- CdAg2GeTe3S (No. 8), ordering with Cm symmetry, 67% of pairs unlike: r²SCAN volume 29.6 Å³/atom
- Cd3SbI3 (No. 221): GGA-PBEsol volume 31.2 Å³/atom